Si vacancy near the nitrided SiO₂/4H-SiC interfaces on both polar faces, nitrided SiO₂/4H-SiC interface 1 (Si face, (0001)), 3.2 Å into the 4H-SiC / r2SCAN (remark: one site in one model; one charge is only metastable; the same calculation in HSE06 missed its lab check) / ε(-3/-4) − E_VBM, 4H-SiC 2.88 eV